## thermal ALD of Rh on Rh(111) from Rh(CH2CHCH2)(CO)2, then HCHO, doses: 10 Pa for 2 s then 100 Pa for 10 s, with 5 s purges
a mean-field microkinetic model on optB88-vdW//rev-vdW-DF2 (worse than guessing on published processes) results
remark: this model missed its lab check; the model has no sink for the precursor's carbon, so any that stays limits growth; self-limited growth, with solid C favoured
net Rh growth per cycle (100 °C): 0.57 atoms/nm²
net Rh growth per cycle (200 °C): 0.75 atoms/nm²